[GGA-PBEsol] Ir3Ge7-type molybdenum antimonide, +2% [001] uniaxial strain: near-Fermi-level density of states (DOS, window half-width ≈ 0.4 eV) = 0.827 states/eV per atom, elastic strain energy = 3.249 meV atom⁻¹, stress along the uniaxial loading direction (positive for tension) = 2.426 GPa
[HSE06 hybrid DFT] monoclinic Sc4Mn2Fe2Si3Ge (#6), biaxial ε∥ = +3%, (010) plane: near-Fermi-level density of states (DOS, window half-width ≈ 0.4 eV) = 0.327 states/eV per atom, spin polarisation in the vicinity of the Fermi level = -34.47 %, maximum atom-resolved spin moment = 3.968 Bohr magnetons
[r2SCAN meta-GGA] tetragonal Mn4Al4Si3Ge (#107), FM: near-Fermi-level density of states (DOS, window half-width ≈ 0.4 eV) = 0.320 states/eV per atom, spin polarisation in the vicinity of the Fermi level = 24.19 %, maximum atom-resolved spin moment = 2.340 Bohr magnetons
[mBEEF] rhombohedral In6AlP3As4 (#160): near-Fermi-level density of states (DOS, window half-width ≈ 0.4 eV) = 0.407 states/eV per atom
[r2SCAN meta-GGA] trigonal VPt3Se4Te4 (#156), spin polarisation off: near-Fermi-level density of states (DOS, window half-width ≈ 0.4 eV) = 0.461 states/eV per atom
[revTPSS] orthorhombic Ti3TaC3 (#63): near-Fermi-level density of states (DOS, window half-width ≈ 0.4 eV) = 0.361 states/eV per atom
[r2SCAN meta-GGA] trigonal GaBNSb (#156): near-Fermi-level density of states (DOS, window half-width ≈ 0.4 eV) = 0.137 states/eV per atom
[r²SCAN+D3(BJ)] In3B3N4P2 (Amm2): near-Fermi-level density of states (DOS, window half-width ≈ 0.4 eV) = 0.166 states/eV per atom